Calculated properties

1. Ge(111), with one H on each top Ge atom, etch step (*Ge)SiBr3 → *GeBr + SiBr2(g) (SiBr2 leaving), 1.25 nm² cell: r2SCAN+rVV10 equilibrium length of the product's new Ge-Br bond 2.36 Å